Computed values

formula & symmetry & case & method & remark & result \\
\hline
Bi2AlPbLi & Pmmm & - & DFT (PBEsol) & - & density of states within about 0.2 eV of the Fermi energy 0.518 states/eV per atom \\
NiNbHf2Si4 & Pm & - & r²SCAN+rVV10 & - & density of states within about 0.2 eV of the Fermi energy 0.401 states/eV per atom \\
PdPt3GeSi3 & Pm & -1.5% isotropic strain within the (100) plane & DFT (PBE) & - & density of states within about 0.2 eV of the Fermi energy 0.247 states/eV per atom; strain energy Es 5.400 meV/atom; half-trace of the in-plane stress tensor (compression negative) -3.672 GPa \\
NbLuSe6 & Pm & P = 3 GPa & DFT (PBEsol) & - & density of states within about 0.2 eV of the Fermi energy 0.247 states/eV per atom \\
ZnCu6Ge & P-6m2 & - & DFT-LDA & - & density of states within about 0.2 eV of the Fermi energy 0.303 states/eV per atom \\
Al4Cu2NiPt & Pmmm & - & DFT (PBE) & - & density of states within about 0.2 eV of the Fermi energy 0.237 states/eV per atom \\
Nb5CN4 & R-3m & - & WC & - & density of states within about 0.2 eV of the Fermi energy 0.419 states/eV per atom \\
ordered TiCl1.5I1.5 & Amm2 & [100] axis strained by +1%, remaining dimensions unchanged & optB88-vdW & doubtful & density of states within about 0.2 eV of the Fermi energy 0.518 states/eV per atom \\
HfSTe & P-3m1 & lattice fixed to that of MoSTe & PBE+D3(BJ) & - & density of states within about 0.2 eV of the Fermi energy 0.761 states/eV per atom \\
Ag8YK & C2/m & biaxially strained by -4.5% in the (001) plane, cell otherwise fixed & DFT (PBE) & - & density of states within about 0.2 eV of the Fermi energy 0.360 states/eV per atom; half-trace of the in-plane stress tensor (compression negative) -7.309 GPa \\
Fe2BaPAs & I4mm & - & DFT (PBEsol) & - & density of states within about 0.2 eV of the Fermi energy 0.573 states/eV per atom \\
GaLi3 & Fm-3m & - & DFT-LDA & - & density of states within about 0.2 eV of the Fermi energy 0.376 states/eV per atom; mean magnitude of the group velocity on the Fermi surface 8.324 10⁵ m/s; GH 20.15 GPa; Young's modulus (Voigt–Reuss–Hill average) 49.95 GPa; second-order elastic constant C11 42.83 GPa; second-order elastic constant C12 26.45 GPa \\
SnCu2Au & Amm2 & -0.5% isotropic strain within the (001) plane & DFT (PBE) & - & density of states within about 0.2 eV of the Fermi energy 0.289 states/eV per atom; strain energy Es 0.209 meV/atom; half-trace of the in-plane stress tensor (compression negative) -0.263 GPa \\
S & Pbam & - & DFT-LDA & - & density of states within about 0.2 eV of the Fermi energy 0.457 states/eV per atom; mean magnitude of the group velocity on the Fermi surface 8.145 10⁵ m/s \\
NiCoB2 & P2_1/m & -0.8% [001] uniaxial strain & DFT-LDA & doubtful: the average over energy may be far from the value at the Fermi level itself, and can even change the other way & density of states within about 0.2 eV of the Fermi energy 0.468 states/eV per atom \\
CuInO2 & P4mm & - & PBE+D4 & - & density of states within about 0.2 eV of the Fermi energy 0.386 states/eV per atom \\